{"compound": "AlN", "system": "Si_Al–V_Al, charge -1, spin 1/2, about C1 symmetry, nucleus: Al with 4 N at 1.86 to 1.89 Å, 1.88 Å from the atom with the most spin", "method": "DD-PBE0 on HSE06 geometries", "quadrupole coupling eQVzz/h of ²⁷Al [MHz]": -4.41, "net spin on the atom (in its Voronoi cell) [electrons]": 0.003}
{"compound": "alpha-Al2O3", "system": "Ca_Al–Ge_Al, charge -1, spin 1/2, about C3 symmetry, nucleus: Al with 6 O at 1.84 to 1.99 Å, 3.51 Å from the atom with the most spin, mean of 3 alike", "method": "DD-PBE0 on HSE06 geometries", "remark": "this charge is never the stable one", "quadrupole coupling eQVzz/h of ²⁷Al [MHz]": 2.96, "net spin on the atom (in its Voronoi cell) [electrons]": 0.003}